When B2 ScPt is calculated with DFT-PBEsol, the density of states within about 0.2 eV of the Fermi energy is 0.586 states/eV per atom, the mean carrier speed at the Fermi energy is 7.666 10⁵ m/s, the isotropic shear modulus μ (Hill approximation) is 44.72 GPa, the modulus of elasticity (Hill average) is 122.1 GPa, the C11 is 190.5 GPa and the C12 is 131.1 GPa.
We ran DFT-PBEsol on Ge1 Ru8 Si7 (R3) and found that its enthalpy of formation is -0.65 eV/atom.
We ran revPBE on matlockite-type SrFCl (P4/nmm) (+1.2% biaxial strain in the (001) plane) and found that its hole eff. mass (directional harmonic avg.) is 1.579 m₀.
When a sheet of ZnTeO4 (on the lattice of ZnWO4) is calculated with DFT-PBE, the computed E_g^dir is 2.292 eV.
We ran DFT (LDA) on H2 Nb1 O6 Ta1 (R32) and found that its enthalpy of formation is -2.38 eV/atom.
When Al2 As3 Ga3 P2 (Imm2) is calculated with PET-MAD-S 1.6 (machine-learned potential), the enthalpy of formation is -0.54 eV/atom.
We ran DFT-PBEsol on Al3 As1 P1 Sb1 (Cm) and found that its isotropic shear modulus μ (Hill approximation) is 36.97 GPa and its modulus of elasticity (Hill average) is 94.13 GPa.
When Cd2SSe (Cm) (Cm order with 50% unlike pairs) is calculated with DFT-PBE, the atomic volume is 27.9 A^3/atom.